Simulation summary

La2AuAs4 in Pm, No. 6 was studied in r²SCAN, where its mean atomic volume equals 24.8 Å^3/atom.
Sc3ZrC3 in I4_132, No. 214 was studied in PBEsol (remark: the magnetic order is undecided), where its magnetic moment per atom equals 0.13 μB/atom.
Within r2SCAN+rVV10, CuMg3AlTe5 in P1, No. 1 is found to have a bulk modulus B_0 of 45 GPa.
PbF3 in P4_2/m, No. 84 was studied in HSE06+D3, where its mean atomic volume equals 15.5 Å^3/atom.
ZrNb2C3 in Immm, No. 71 was studied in r²SCAN, where its elongation of the Wulff shape equals 1.01, its ECS flatness equals 1, its weighted surface energy γ̄ (Wulff shape) equals 1.60 J/m², its energy of formation for a particle 5 nanometres in size equals -0.591 eV per atom and its sphericity of the Wulff shape equals 0.81.
LiCa6Co(SeO3)8 in I-4 was studied in r2SCAN+U (remark: the magnetic order is undecided), where its largest local moment equals 2.84 Bohr magnetons, its spontaneous magnetization equals 0.07 T and its min(E_non-FM) − E_FM equals 0.0 meV per magnetic atom.
TaReIr2 in Pmm2, No. 25 was studied in r²SCAN, where its mass per unit volume equals 20.79 g cm⁻³, its energy above the convex hull of competing phases equals 130 meV/atom, its cohesive energy equals 7.91 eV per atom and its density of states at the Fermi level equals 0.56 per eV per atom.
Within r2SCAN+rVV10, TeS in P3_221, No. 154 is found to have a mean atomic volume of 28.6 Å^3/atom.
Within r2SCAN+rVV10, indium phosphate (InPO4) in P2_1/c, No. 14 is found to have an E_f of -2.23 eV per atom.
LuZrN2 in R-3m, No. 166 was studied in r²SCAN, where its mass per unit volume equals 9.74 g cm⁻³, its energy above the convex hull of competing phases equals -1 meV/atom, its cohesive energy equals 6.92 eV per atom and its density of states at the Fermi level equals 0.24 per eV per atom.
Within r2SCAN, against HSE06's band edges, a H interstitial in Ga3Al4SbAs6 in C2, No. 5 is found to have a donor level below the CBM of 1.15 eV, a depth of the defect's deepest level from the nearer band edge of 0.53 eV, an acceptor energy level E_A measured from the top of the valence band of 0.53 eV and an E_f(H_i⁺, E_F = E_VBM) of 1.43 eV.
Hg2Zn2Se3S in C2, No. 5 was studied in r²SCAN, where its r2SCAN electronic dielectric constant equals 8.41.
BaSrAlTaO6 in P4/nmm, No. 129 was studied in an optimally tuned hybrid (PBE-based), where its short-range HFX fraction α_SR (tuned) equals 25.9 % and its quadratic spread of the Wannier function used to tune the functional equals 1.56 Å².
Within HSE06, Rb2SnO2 in P2_12_12_1, No. 19 is found to have a theoretical min. direct gap of 3.03 eV and a bandgap calculated with spin–orbit coupling (SOC) of 3.02 eV.
Lu3Zr4Pd4 in I4/mmm, No. 139 was studied in r²SCAN, where its shear modulus equals 43 GPa and its Young's modulus (Y) equals 114 GPa.
The (001) surface of AcSCl in Pnma was studied in r2SCAN+rVV10, where its surface energy per unit area equals 0.63 J/m².
Within r2SCAN+rVV10, the (0001) facet of SnSbSe2S2 in P-3m1, No. 164 is found to have a surface energy per unit area of 0.15 J/m².
MgSnS2 in Cmc2_1, No. 36 was studied in HSE06+D3, where its E_f equals -0.97 eV per atom.
Zr5TiGeN2Te in Pmmn was studied in PBEsol, where its shear modulus equals 85 GPa and its Young's modulus (Y) equals 216 GPa.
La2BiO2 in P2_1/c, No. 14 was studied in r²SCAN, where its mass per unit volume equals 7.21 g cm⁻³, its energy above the convex hull of competing phases equals -107 meV/atom and its cohesive energy equals 6.10 eV per atom.
Na3Ba2Th3F18 in Im-3m, No. 229 was studied in DD-r2SCANH with spin-orbit coupling, where its theoretical electronic band gap equals 3.77 eV.
Within r²SCAN, a neutral N monovacancy in Al2CmN3 in Cmc2_1, No. 36 is found to have a vacancy-induced change in total magnetic moment of 1 Bohr magnetons.
The (001) facet of Ra2PO2N2H in P2_12_12_1, No. 19 was studied in band alignment in G0W0 (on r2SCAN's bands) (remark: about 1.1 eV more on a face of like energy), where its E_vac − E_VBM (G0W0, lowest-energy surface) equals 4.03 eV and its electron affinity from one-shot GW equals -1.05 eV.
Within r²SCAN, Cu3MoAsSe3 in Cm, No. 8 is found to have a mass per unit volume of 5.78 g cm⁻³, an energy above the convex hull of competing phases of 87 meV/atom and a cohesive energy of 3.73 eV per atom.
Within r²SCAN, Lu3Cu2ZnN in Fd-3m is found to have a shear modulus of 62 GPa and a Young's modulus (Y) of 156 GPa.
zirconium silicon selenide (ZrSiSe) in Pnma, No. 62 was studied in r2SCAN+rVV10, where its shear modulus equals 80 GPa and its Young's modulus (Y) equals 194 GPa.
Within r²SCAN, Li3Ag2Sc3In2O10 in P-3m1, No. 164 is found to have a shear modulus of 42 GPa and a Young's modulus (Y) of 113 GPa.
ScHfN in P3m1, No. 156 was studied in r²SCAN, where its E_f equals -1.36 eV per atom.
Within r²SCAN, Ca7MgMn15BeP16 in P1, No. 1 is found to have a largest local moment of 3.87 Bohr magnetons, a spontaneous magnetization of 0.08 T and a min(E_non-FM) − E_FM of -407 meV per magnetic atom.
The (10-11) facet of PrPtSb in P-6m2, No. 187 was studied in r²SCAN, where its surface energy per unit area equals 0.86 J/m².
Within r²SCAN, the (112) surface of SmAlO3 in Pnma is found to have a surface energy per unit area of 1.63 J/m².
BaTm2Se4 in Pnma, No. 62 was studied in HSE06 (remark: 4f levels left out), where its theoretical electronic band gap equals 2.10 eV.